Computed values

revPBE gives La1 Ni2 Si2 (I4/mmm) a D(E) averaged from about 0.2 eV below to about 0.2 eV above EF of 0.757 states/eV per atom.

When unstrained Ag (Fm-3m) is measured, the plasma energy is 9.1 eV (300 K, infrared Drude fit). PBE+rVV10L predicts that hcp elemental silver (uniaxially strained by +1% along [1-100]) has a D(E) averaged from about 0.2 eV below to about 0.2 eV above EF of 0.288 states/eV per atom, an average Fermi velocity of 12.94 10⁵ m/s, a Drude plasma energy ħω_p averaged over directions of 9.076 eV and a ρ0λ averaged over transport directions of 8.252 10⁻¹⁶ Ω m².